Computed values

compound  system  theory  remark  core-level C 1s binding energy (from the vacuum level of the adsorbate-free surface, calibrated to one measured line) [eV]
low-cristobalite SiO₂ (101) facet terminated by single silanols at 4.9/nm²  C atom (in a molecule with no bond to the surface; bonded to H, 2 C and Ir; one of 8 alike) of intact adsorbed (1,3-cyclohexadiene)(methylcyclopentadienyl)iridium, adsorbate coverage of 0.61 per nm²  HSE06 ΔSCF on r2SCAN+rVV10 geometries  its lab check passed, but had no case like this  289.99
hydroxylated monoclinic HfO2(-111), with 2.3 terminal OH, 2.3 bridging OH and 2.3 H2O per nm²  C atom (bonded to H and 2 O) of intact adsorbed HCOOH, coverage 0.76 per nm²  PBEsol ΔSCF on r2SCAN+rVV10 geometries  its lab check passed, but had no case like this; at best metastable, as a reacted form is lower; less sure, as electrons probably drifted into a level that the hole pulls down  293.82